First-principles data

Compound & Space group & System & Functional & Remark & Result \\
\hline
vacant O site with 2 of the surrounding O atoms replaced by 2 N near the SiO$_{2}$/InGaZnO$_{4}$ interface (both amorphous, model 2) & - & d$_{int}$ = 0.5 Å (in a-InGaZnO$_{4}$, from interface #2) & DFT-HSE06 & one site in one model; the glass itself may hold the carrier; involves a charge at which two N have bonded as N2 or its anion; a nearby site is lower; a lower state of another sort isn't counted; the defect moves or rebonds away from this site; includes a wider rearrangement of the stack; an unsure charge correction; this method missed its lab check & +3/0 trap level above the valence band edge of amorphous InGaZnO$_{4}$ 1.99 eV \\
the reaction SiH3OC(CF3)(CHC(CF3)(O))* → SiH2OC(CF3)(CHC(CF3)(O))* + H* on Rh(100) & - & - & harmonic transition-state theory on optB88-vdW//rev-vdW-DF2 & the same calculation in rev-vdW-DF2 missed its lab check on barriers; it probably has a faster way to split; the saddle is mainly another motion than the bond's breaking & log10(k$_{1}$/s⁻¹), forward step, T = 200 °C 11.6; log10(k$_{1}$/s⁻¹), forward step, T = 300 °C 11.9; log10(k$_{1}$/s⁻¹), forward step, T = 400 °C 12.1; log10 of the reverse rate constant in s⁻¹ at 300 °C, per site at unit coverages 2.6; log10 of the reactive sticking probability at 300 °C 0.0 \\
Pd2Si & P-62m & Au on Pd's site, the lowest of the inequivalent sites & RPBE on r²SCAN geometries & not checked against measurements & dissolution energy of Au with elemental bulk Au and Pd as reference states 0.89 eV \\
the reactant complex of the gas-phase ligand exchange Cu(dmap)2 + Zn(C2H5)2 → Cu(C2H5)(dmap) + Zn(C2H5)(dmap) & - & doublet; dmap: 1-dimethylamino-2-propoxide & ωB97X-D3(BJ) & - & entropy relative to the separated reactants at 298 K and 1 bar -203.2 J/(mol K); Hirshfeld group charge Q of the atoms originating from the first reactant 0.22 e; total spin population on the atoms of the first reactant 1.00 \\
interstitial O in amorphous InGaZnO4 of low density (5.24 g/cm³) & - & at a site where it rests at charge 0 as a peroxide ion, with O bonded to Ga at 1.93 Å, Zn at 2.25 Å, In at 2.48 Å, and O bonded to Zn at 2.11 Å, In at 2.15 Å, Zn at 2.38 Å, Fermi level at the conduction band minimum, against ½O2 & DFT-r2SCAN & a learned potential made the glass; not checked against measurements, and a related check on crystals missed; one site in one model; includes a lasting rearrangement of the glass & defect formation energy, q = -2 -1.52 eV \\
bare 2×2-reconstructed Si(111) containing adatoms and rest atoms, following fluorine adsorption to 10.4 × 10¹⁴ cm⁻² & - & reaction 1/2 F2(g) → F(surface), periodic surface cell, 1.53 nm² in area & HSE06//r²SCAN+rVV10 & r2SCAN+rVV10 missed its lab check on metals; a rebuilt layer, which a real surface needn't reach & mean energy of reaction for building up this coverage from zero -4.61 eV; mean ΔE$_{rxn}$ from 7.8 nm⁻² up to this coverage -4.47 eV \\
bixbyite indium sesquioxide & - & Zn–Zr defect pair (Zn$_\text{In}$–Zr$_\text{In}$), charge +1, spin 1/2, on the In site with 6 O at a mean 2.19 Å and the In site with 6 O at a mean 2.19 Å, about C1 symmetry, nucleus: Zr with 6 O at 2.06 to 2.19 Å, part of the defect, 6.17 Å from the atom with the most spin & DFT-HSE06 & the isotropic part is numerically unsure by about 3 MHz; the isotropic part lacks core polarization & smallest-magnitude principal value of the ⁹¹Zr hyperfine tensor -0.03 MHz; intermediate-magnitude principal value of the ⁹¹Zr hyperfine tensor 0.15 MHz; ⁹¹Zr principal hyperfine coupling constant of largest magnitude 0.18 MHz \\
shorted MIM structure with rhodium-terminated RhAl(001) plates and a (001)-oriented P4mm KNbO$_{3}$ insulator & - & 16 cation planes thick, ending in NbO2 below and KO above, CsCl-type RhAl strained to fit the film, abrupt single-domain model, polarized toward the top interface, reached by spontaneous reversal from the opposite polarity, planes counted from the interface that the polarization points away from & r²SCAN+rVV10 & not checked against measurements; the electrode is strained by up to 5.6% & mean net Bader charge on the cations of cation layer 13 2.85 e; mean net Bader charge on the cations of cation layer 14 0.83 e; mean net Bader charge on the cations of cation layer 15 2.80 e; mean net Bader charge on the cations of cation layer 16 0.78 e \\
clean (11$\bar{2}$0)-oriented AlN surface & - & reaction Si2H6(g) → SiH3* + SiH3* (dissociative adsorption; SiH3 goes to the N atom and SiH3 to the Al atom) at two bonded surface atoms (bare Al and bare N), simulation box cross-sectional area: 1.07 nm2 & rev-vdW-DF2//r²SCAN+rVV10 & r2SCAN+rVV10 missed its lab check on barriers; a higher saddle may lie on the way & forward barrier from the adsorbed state 0.43 eV; E(TS) − E(separated reactants) -1.19 eV; backward energy barrier 0.96 eV \\
SnS-type SnSiSeTe monolayer with an upper Si–Se sublayer and a lower Sn–Te sublayer & - & in a form with the cell's two metals shifted opposite ways, on the polar form's lattice & r²SCAN+rVV10 & not checked against measurements; the gap closes away from the polar form, so it's sensitive to the k-mesh & energy measured from that of the polar phase 193.50 meV per 4-atom cell \\
Ta_Zn-doped Zn$_{2}$SnO$_{4}$ (P$_{4122}$) at 6.25% site fraction, 1.5×10²¹ Ta/cm³ & - & neutral dopants periodically arranged on sites of symmetry 1 with 6-fold oxygen coordination, undoped lattice constants from r2SCAN, SOC omitted & LAK on r²SCAN geometries & not checked against measurements; its carriers are neither clearly free nor bound & majority-spin VB edge shift (doped − undoped), lowest split level -0.356 eV; spectral weight of the lowest level of the split valence band edge (majority spin) 9 %; shift due to doping of the second-lowest majority-spin level arising from the splitting of the valence band maximum (VBM) -0.105 eV; majority-spin spectral weight of the second-lowest VBM sublevel 16 %; majority-spin doping shift of the third-lowest VBM split level -0.054 eV; majority-spin weight of the third-lowest level split from the VBM 11 % \\
wurtzite ZnO & P63mc & Mo on Zn's site, charge +2, spin 1, about C3v symmetry, nucleus: O with 1 Mo at 1.91 Å and 3 Zn at 2.05 to 2.13 Å, 1.91 Å from the atom with the most spin, mean of 3 alike & DD-PBE0 on HSE06 geometries & - & ¹⁷O isotropic hyperfine coupling constant 0.32 MHz; axial component of the ¹⁷O hyperfine tensor, (A∥ − A$_{iso}$)/2 -5.43 MHz; quadrupolar coupling constant χ of oxygen-17 2.62 MHz; spin density integrated over the atom's Voronoi cell 0.063 electrons \\